Calculated properties

| crystal | symmetry | system | experiment | functional | result |
|---|---|---|---|---|---|
| ordered Ga1.5Al0.5NP | #8 | - | - | DFT-PBEsol | lattice constant a 12.91 Å; lattice constant b 3.501 Å; lattice constant c 6.055 Å; density 4.457 g/cm³; mean distance to the nearest neighbour 2.057 Å; β of the conventional cell 117.4 ° |
| ordered ZnS0.75Se0.25 | #8 | - | - | DFT (r2SCAN) | lattice constant a 12.80 Å; lattice constant b 3.858 Å; lattice constant c 6.680 Å; density 4.465 g/cm³; mean distance to the nearest neighbour 2.343 Å; β of the conventional cell 100.0 ° |
| AsSbSe2Te | - | freestanding sheet, two monolayers stacked with a 180° twist, selenium above tellurium | - | PBE+D3(BJ) | lattice constant a 3.955 Å; mean distance to the nearest neighbour 2.771 Å; height between the outermost atoms 16.52 Å; spacing of the two layers' centres 9.574 Å |
| cadmium chloride (CdCl2) | - | freestanding sheet | - | PBE+D3(BJ) | lattice constant a 3.844 Å; mean distance to the nearest neighbour 2.659 Å; height between the outermost atoms 2.929 Å |
| tetragonal WSi2 | I4/mmm | - | a = 3.2, c = 7.81 Å (C11b), density 9.86 g/cm³ | DFT-PBE | lattice constant a 3.229 Å; lattice constant c 7.868 Å; density 9.717 g/cm³; mean distance to the nearest neighbour 2.612 Å; mean distance from Si to its 10 nearest neighbours 2.632 Å |
| PbSnSTe | #25 | - | - | DFT-PBE | lattice constant a 4.363 Å; lattice constant b 6.232 Å; lattice constant c 4.700 Å; density 6.310 g/cm³; mean distance to the nearest neighbour 2.943 Å; mean distance from Te to its 6 nearest neighbours 3.188 Å |
| tin disulfide (SnS2) | - | freestanding sheet, two monolayers stacked with a 180° twist, sulfur above sulfur | - | PBE+D3(BJ) | lattice constant a 3.659 Å; mean distance to the nearest neighbour 2.582 Å; height between the outermost atoms 9.584 Å; spacing of the two layers' centres 6.613 Å |
| bismuth sulfide (Bi2S3) | - | freestanding sheet, bilayer, 0° twist, S atop Bi | - | PBE+D3(BJ) | lattice constant a 4.000 Å; mean distance to the nearest neighbour 2.775 Å; height between the outermost atoms 16.03 Å; spacing of the two layers' centres 9.400 Å |
| ordered Cd0.25Zn0.75Se0.5Te0.5 | #156 | - | - | DFT (LDA) | lattice constant a 4.140 Å; lattice constant c 13.81 Å; density 5.846 g/cm³; mean distance to the nearest neighbour 2.506 Å; mean distance from Se to its 4 nearest neighbours 2.491 Å |
| molybdenum ditelluride (MoTe2) | - | freestanding sheet, two monolayers stacked with a 180° twist, tellurium above molybdenum | - | rev-vdW-DF2 | lattice constant a 3.546 Å; mean distance to the nearest neighbour 2.737 Å; height between the outermost atoms 10.70 Å; spacing of the two layers' centres 7.062 Å |
| SnSb2Te4 | - | freestanding sheet, two monolayers stacked with a 180° twist, tellurium above antimony | - | rev-vdW-DF2 | lattice constant a 4.341 Å; mean distance to the nearest neighbour 3.076 Å; height between the outermost atoms 25.23 Å; spacing of the two layers' centres 14.07 Å |
| ZrSiN2O | #9 | - | - | DFT-PBE | lattice constant a 10.16 Å; lattice constant b 5.719 Å; lattice constant c 5.390 Å; density 3.465 g/cm³; mean distance to the nearest neighbour 1.744 Å; β of the conventional cell 91.43 ° |
| ordered Mg0.25Cd0.75S | #215 | - | - | DFT-PBE | lattice constant a 5.870 Å; density 4.021 g/cm³; mean distance to the nearest neighbour 2.507 Å; mean distance from S to its 4 nearest neighbours 2.542 Å |
| GaAlCO | #156 | - | - | DFT-PBEsol | lattice constant a 3.295 Å; lattice constant c 5.092 Å; density 4.326 g/cm³; mean distance to the nearest neighbour 1.915 Å; mean distance from C to its 4 nearest neighbours 1.943 Å |
| indium monoselenide (InSe) | - | freestanding sheet, 2L, θ = 0°, Se-over-hollow registry | - | PBE+D3(BJ) | lattice constant a 4.024 Å; mean distance to the nearest neighbour 2.659 Å; height between the outermost atoms 13.70 Å; spacing of the two layers' centres 8.320 Å |
| ordered SnSSe0.25Te0.75 | #8 | - | - | DFT-PBEsol | lattice constant a 12.88 Å; lattice constant b 8.149 Å; lattice constant c 7.364 Å; density 5.503 g/cm³; mean distance to the nearest neighbour 2.686 Å; β of the conventional cell 123.7 ° |